Computed values

Within RPBE, O diffusion along the bcc Nb Σ5[001](310) STGB (remark: the same calculation in r2SCAN missed its lab check) is found to have a segregation energy, E_seg, with respect to the most stable bulk site in Nb (negative for attraction) of -0.25 eV.